{"compound": "reaction Ru(cymene)* + O* → Ru(cyclo[C(CH(CH2)(CH3))CHCHC(CH3)CHCH])* + OH* on Ru(10-15)", "system": "cymene: p-cymene", "method": "harmonic transition-state theory on RPBE//rev-vdW-DF2", "log10 of the forward rate constant in s⁻¹ at 200 °C, per site at unit coverages": -2.5, "log10 of the forward rate constant in s⁻¹ at 300 °C, per site at unit coverages": 0.2, "log10 of the forward rate constant in s⁻¹ at 400 °C, per site at unit coverages": 2.1, "log10 kb (s⁻¹ per site, unit coverages) at 300 °C": -0.4}